Computed values

BNO4(010) slab [Cc, monoclinic] by r²SCAN+rVV10 (remark: perhaps lowered by a distortion) → E_surf 0.18 J/m²